Q: What does r²SCAN give for an O atom (bonded to 3 In and 1 Ga; 2.99 Å from the defect) at an O vacancy (charge +2; the missing O was bonded to 1 In and 2 Ga; nearest metals Ga at 1.8 Å, In at 2.3 Å, Ga at 2.7 Å, Ga at 2.8 Å and In at 3.2 Å) in amorphous In-Ga oxide (In:Ga = 1:1) (remark: not checked against measurements; a learned potential made the glass; includes a lasting rearrangement of the glass; without the cell's charged background, about 0.2 eV higher per unit of positive charge; with the core hole its sign may differ)?
A: The initial-state O 1s binding-energy shift (relative to its element's mean in the defect-free film) is 0.41 eV and the initial-state O 1s binding-energy shift (relative to the same atom without the defect) is 0.01 eV.

Task: estimate the r²SCAN result for an O atom (bonded to 1 In and 3 Zn; 3.07 Å from the defect) at an O vacancy holding one H (charge -1; as H on metal; the missing O was bonded to 1 In, 1 Ga and 2 Zn; nearest metals Ga at 1.5 Å, In at 1.9 Å, Zn at 2.2 Å, In at 3.0 Å and In at 3.6 Å) in amorphous InGaZnO_x (In/Ga/Zn molar ratio 2/1/2) (remark: not checked against measurements; a learned potential made the glass; metals trap two of the electrons, and in HSE06 such forms are almost never as stable as charge +1; without the cell's charged background, about 0.2 eV higher per unit of positive charge; with the core hole its sign may differ).
Answer: initial-state O 1s binding-energy shift (relative to its element's mean in the defect-free film) 0.09 eV and initial-state O 1s binding-energy shift (relative to the same atom without the defect) -0.08 eV

Task: estimate the r²SCAN result for an O atom (neighbours Zn at 1.97 Å (which has 3 O), Zn at 2.00 Å (4 O), Zn at 2.09 Å (4 O), In at 2.10 Å (5 O); 2.43 Å from the defect) at an O vacancy (charge 0; the missing O was bonded to 2 In and 2 Zn; nearest metals Zn at 1.7 Å, In at 2.0 Å, Zn at 2.3 Å, In at 2.5 Å and In at 3.2 Å) in amorphous InGaZnO_x (In/Ga/Zn molar ratio 3/1/2) (remark: not checked against measurements; a learned potential made the glass; it may ionize in a larger cell; with the core hole its sign may differ).
Answer: initial-state O 1s binding-energy shift (relative to its element's mean in the defect-free film) 0.56 eV and initial-state O 1s binding-energy shift (relative to the same atom without the defect) 0.70 eV

Task: estimate the r²SCAN result for an O atom (bonded to 2 In and 1 Zn; 1.82 Å from the defect) at interstitial H (charge -1; as a hydroxyl; nearest metals In at 2.6 Å, Zn at 2.6 Å, In at 2.7 Å, Zn at 2.7 Å and In at 2.8 Å) in amorphous InGaZnO_x (In/Ga/Zn molar ratio 5/1/6) (remark: not checked against measurements; a learned potential made the glass; the structure isn't a minimum in HSE06; it may ionize in a larger cell; metals trap two of the electrons, and in HSE06 such forms are almost never as stable as charge +1; without the cell's charged background, about 0.2 eV higher per unit of positive charge; with the core hole its sign may differ).
Answer: initial-state O 1s binding-energy shift (relative to its element's mean in the defect-free film) -0.32 eV and initial-state O 1s binding-energy shift (relative to the same atom without the defect) 0.01 eV

Task: estimate the r²SCAN result for an O atom (bonded to 2 In and 1 Ga; 2.99 Å from the defect) at interstitial H (charge -1; as H on metal; nearest metals In at 1.9 Å, In at 2.0 Å, Ga at 2.8 Å, Ga at 3.2 Å and In at 3.4 Å) in indium gallium oxide (amorphous, 3 In per 1 Ga) (remark: not checked against measurements; a learned potential made the glass; usually not the lowest form at this charge; without the cell's charged background, about 0.2 eV higher per unit of positive charge; with the core hole its sign may differ).
Answer: initial-state O 1s binding-energy shift (relative to its element's mean in the defect-free film) -0.45 eV and initial-state O 1s binding-energy shift (relative to the same atom without the defect) -0.17 eV

Task: estimate the r²SCAN result for an O atom (bonded to 4 In; 3.48 Å from the defect) at interstitial H (charge -1; as a hydroxyl; nearest metals In at 2.9 Å, In at 2.9 Å, In at 2.9 Å, In at 3.0 Å and In at 3.0 Å) in In2O3 in the amorphous phase (remark: not checked against measurements; a learned potential made the glass; it may ionize in a larger cell; metals trap two of the electrons, and in HSE06 such forms are almost never as stable as charge +1; includes a lasting rearrangement of the glass; without the cell's charged background, about 0.2 eV higher per unit of positive charge; with the core hole its sign may differ).
Answer: initial-state O 1s binding-energy shift (relative to its element's mean in the defect-free film) 0.37 eV and initial-state O 1s binding-energy shift (relative to the same atom without the defect) 0.04 eV

Task: estimate the r²SCAN result for an O atom (bonded to 4 In; 3.50 Å from the defect) at an O vacancy (charge +2; the missing O was bonded to 1 In and 2 Zn; nearest metals In at 2.2 Å, Zn at 2.4 Å, Zn at 2.5 Å, Ga at 2.7 Å and Ga at 2.8 Å) in InGaZnO4 in the amorphous phase (remark: not checked against measurements; a learned potential made the glass; without the cell's charged background, about 0.2 eV higher per unit of positive charge; with the core hole its sign may differ).
Answer: initial-state O 1s binding-energy shift (relative to its element's mean in the defect-free film) 0.03 eV and initial-state O 1s binding-energy shift (relative to the same atom without the defect) 0.04 eV

Q: What does r²SCAN give for an O atom (bonded to 3 Ga; 3.87 Å from the defect) at interstitial H (charge -1; as H on metal; nearest metals Ga at 1.5 Å, Ga at 2.1 Å, In at 2.8 Å, Ga at 2.8 Å and In at 2.9 Å) in indium gallium oxide (amorphous, 1 In per 2 Ga) (remark: not checked against measurements; a learned potential made the glass; usually not the lowest form at this charge; without the cell's charged background, about 0.2 eV higher per unit of positive charge; with the core hole its sign may differ)?
A: The initial-state O 1s binding-energy shift (relative to its element's mean in the defect-free film) is 0.04 eV and the initial-state O 1s binding-energy shift (relative to the same atom without the defect) is -0.45 eV.